Computed values

HSE06 gives Ag₂PdY₃ (space group P4/mmm) a density of states within about 0.4 eV of the Fermi level of 0.579 states/eV per atom.
r2SCAN+rVV10 predicts that CoGa₂Ru (space group C2/m) has a density of states within about 0.4 eV of the Fermi level of 0.538 states/eV per atom.
LDA gives VZr2Se5S (space group Cm) a density of states within about 0.4 eV of the Fermi level of 0.496 states/eV per atom, a spin polarisation near the Fermi level of 61.31 % and a largest spin moment on one atom of 1.091 μB.
LDA gives Cd₃Mn₃Se₄Te₂ (space group P3m1) (on the lattice of Mg3Mn3Se4Te2) a density of states within about 0.4 eV of the Fermi level of 0.463 states/eV per atom, a spin polarisation near the Fermi level of -69.88 % and a largest spin moment on one atom of 4.256 μB.
HSE06 gives HgS₂Sn (space group P4/mmm) a density of states within about 0.4 eV of the Fermi level of 0.184 states/eV per atom.
HSE06+D3(BJ) predicts that S₈TaTi₂W (space group P3m1) has a density of states within about 0.4 eV of the Fermi level of 0.212 states/eV per atom.
r2SCAN+rVV10 predicts that V3Si2Ge4 (space group C2) has a density of states within about 0.4 eV of the Fermi level of 0.470 states/eV per atom.
LDA gives PtSe₂Te₂Zr (space group Pm) a density of states within about 0.4 eV of the Fermi level of 0.242 states/eV per atom.
MS-B86bl predicts that CSi₆Sn (space group Pmm2) has a density of states within about 0.4 eV of the Fermi level of 0.102 states/eV per atom and an energy of mixing from SnSi3 and CSi3 in the Pmmn structure of 142.9 meV/atom.
WC gives Cu₂In (space group C2/c) a density of states within about 0.4 eV of the Fermi level of 0.277 states/eV per atom.
LDA gives CTiV (space group P3m1) (3 + 3 superlattice) a density of states within about 0.4 eV of the Fermi level of 0.831 states/eV per atom.
r2SCAN gives Al₂C₄Mo₃V₃ (space group P-3m1) (on the lattice of Ta3Mo3Al2C4) a density of states within about 0.4 eV of the Fermi level of 0.728 states/eV per atom.